Computed values

According to PET-OMat-S (machine-learned potential), the P_In× defect in ordered Pt5InAs0.5P0.5 (Pmmm, No. 47) (pure-element reservoirs, 28-atom supercell) has a defect formation energy of 1.8 eV.

At the SevenNet-l3i5 (machine-learned potential) level, the Vac_Se× defect (3-fold site) in a sheet of antimony(III) selenide (35-atom simulation cell, Se-rich chemical potentials) shows a defect formation energy of 0.8 eV.

According to LDA, the Te_Sn× defect in Pb1 S1 Sn1 Te1 (R3m, No. 160) (pure-element reservoirs, 28-atom supercell) (remark: doubtful: it includes the strain energy of another functional's geometry) has a defect formation energy of 1.5 eV.

At the SevenNet-l3i5 (machine-learned potential) level, the Vac_S× defect (site 1 of 3) in Ta2PdS6 (tantalum palladium sulfide) (C2/m, No. 12) (pure-element reservoirs, 27-atom supercell) (remark: doubtful: it includes the strain energy of another functional's geometry) shows a defect formation energy of 1.5 eV.

At the PBEsol level, a neutral Zn-on-In antisite (site 1 of 2) in ZnIn2Se4 (I-4) (35-atom cell, from the pure elements) shows a defect formation energy of 0.9 eV.

At the PBEsol level, the Cd_i× defect in cubic perovskite rubidium trifluorocadmate (pure-element reservoirs, 40-atom supercell) shows a defect formation energy of 2.9 eV.

According to PET-OMat-S+D3(BJ) (machine-learned potential), the Vac_Cu× defect in Bi1 Cu1 O1 Se1 (P4/nmm, No. 129) (pure-element reservoirs, 32-atom supercell) has a defect formation energy of 0.2 eV.

At the r2SCAN level, the Se_S× defect in Hf1 S1 Se1 (P3m1, No. 156) (biaxially strained by +1.5% in the (0001) plane, supercell of 27 atoms, pure-element chemical potentials) (remark: doubtful: it includes the strain energy of another functional's geometry) shows a defect formation energy of 0.4 eV.

At the PBEsol level, the Hf_i× defect in anatase hafnium dioxide (30-atom simulation cell, O-rich chemical potentials) (remark: doubtful: it includes the strain energy of another functional's geometry) shows a defect formation energy of 14.5 eV.

At the LDA level, a neutral Co vacancy (next to 8 Co and 4 Ti) in TiTaCo6 (P4/mmm) (32-atom cell, from the pure elements) shows a defect formation energy of 2.5 eV.

At the SevenNet-l3i5 (machine-learned potential) level, the Vac_N× defect (site 3 of 3) in C1 N5 Zr6 (P2/m, No. 10) (pure-element reservoirs, 24-atom supercell) shows a defect formation energy of 3.3 eV.

At the PBEsol level, the Vac_Cu× defect in LaCu2 intermetallic (P6/mmm, No. 191) (36-atom simulation cell, La-rich chemical potentials) shows a defect formation energy of 0.5 eV.

At the MACE-MPA-0 (machine-learned potential) level, a neutral Ti vacancy in TiNbSi4 (F222) (36-atom cell, from the pure elements) shows a defect formation energy of 3.6 eV.

At the r2SCAN level, the Vac_Ge× defect in C7 Ge1 (P-43m, No. 215) (64-atom simulation cell, Ge-rich chemical potentials) (remark: doubtful: it includes the strain energy of another functional's geometry) shows a defect formation energy of 2.8 eV.

At the PBE level, the Vac_Ba× defect in tetragonal perovskite barium titanium oxide (pure-element reservoirs, 30-atom supercell) shows a defect formation energy of 8.6 eV.

According to PBEsol, the Vac_Sc× defect (site 1 of 3) in Sc6InN7 (scandium indium nitride) (R-3m, No. 166) (pure-element reservoirs, 42-atom supercell) has a defect formation energy of 9.7 eV.

At the r2SCAN level, a neutral N vacancy (site 2 of 2) in TaNbN (P31m) (27-atom cell, from the pure elements) shows a defect formation energy of 3.8 eV.

At the PET-OMat-S (machine-learned potential) level, a neutral Ga vacancy (site 2 of 2) in MnGa2S4 (I-4) (35-atom cell, from the pure elements) shows a defect formation energy of 3.8 eV.

At the LDA level, the Se_Mo× defect (site 2 of 2) in TaMo3Se8 (tantalum molybdenum selenide) (P-6m2, No. 187) (pure-element reservoirs, 36-atom supercell) (remark: doubtful: it includes the strain energy of another functional's geometry) shows a defect formation energy of 4.8 eV.

According to LDA, the Hg_Te× defect in Hg3 S2 Te1 (P3m1, No. 156) (pure-element reservoirs, 24-atom supercell) (remark: doubtful: it includes the strain energy of another functional's geometry) has a defect formation energy of 1.3 eV.

At the PBE level, the Al_Li× defect (5-fold site) in Li4AlTaO6 (lithium aluminum tantalum oxide) (Amm2, No. 38) (pure-element reservoirs, 36-atom supercell) (remark: doubtful: it includes the strain energy of another functional's geometry) shows a defect formation energy of 1.8 eV.

At the MACE-MPA-0 (machine-learned potential) level, the H_i× defect in ordered Ge0.875Si0.125 (R3m, No. 160) (32-atom simulation cell, Si-rich chemical potentials) shows a defect formation energy of 1.0 eV.

At the PBE level, the Vac_Zn× defect in MnZnS2 (manganese zinc sulfide) (Cm, No. 8) (pure-element reservoirs, 32-atom supercell) shows a defect formation energy of 2.7 eV.

According to r2SCAN, a neutral Mg vacancy in MgHgSeTe (R3m) (28-atom cell, from the pure elements) has a defect formation energy of 3.8 eV.

At the r²SCAN+D3(BJ)-ATM level, the Vac_S× defect (site 2 of 7) in ordered W0.25Mo0.75S1.75Se0.25 (P3m1, No. 156) (pure-element reservoirs, 48-atom supercell) (remark: doubtful: it includes the strain energy of another functional's geometry) shows a defect formation energy of 3.5 eV.

At the PBE level, the Vac_Si× defect in ordered Sn0.5Si0.5O2 (P-421m, No. 113) (pure-element reservoirs, 24-atom supercell) shows a defect formation energy of 13.0 eV.

According to PBE+D3(BJ), the Va_V× defect in TiVS4 (titanium vanadium sulfide) (P-3m1, No. 164) (biaxially strained by -2.4% in the (0001) plane, supercell of 24 atoms, pure-element chemical potentials) has a defect formation energy of 5.0 eV.

At the r2SCAN level, a neutral O vacancy in Ba2LaTaO6 (R-3) (30-atom cell, from the pure elements) shows a defect formation energy of 6.8 eV.

At the PET-OMat-S+D3(BJ) (machine-learned potential) level, a neutral W vacancy in 2H-WSe2 (P63/mmc) (24-atom cell, W-rich) shows a defect formation energy of 4.4 eV.

According to PBE, a neutral Co-on-Si antisite (next to 4 Ni) in CoNiSi4 (R-3m) (48-atom cell, from the pure elements) has a defect formation energy of 0.8 eV.

According to PBE+D3(BJ), the Sn_Si× defect (site 1 of 3) in ordered Sn0.25Si0.75C (P3m1, No. 156) (pure-element reservoirs, 32-atom supercell) (remark: doubtful: it includes the strain energy of another functional's geometry) has a defect formation energy of 2.8 eV.

At the PBE level, a neutral Al interstitial in Li2AgAlN2 (Pmn21) (24-atom cell, from the pure elements) shows a defect formation energy of -0.1 eV.